DFT results

methylated amorphous SiO2 (a model of SiOCH), with 2.8 Si-CH3 and 1.4 OH per nm², bis(ethylcyclopentadienyl)ruthenium adsorbed on a full inhibitor layer of (diethylamino)trimethylsilane (bound by SiMe3(NEt2) + H* → SiC3H9* + C4H11N; 0.7 per nm²), 1.45 nm² cell | ωB97M-V//r2SCAN+rVV10 (remark: not checked against measurements; one patch of a glass that a learned potential made; the slab may have a lower form) | molecular E_ads, negative for exothermic adsorption: -0.87 eV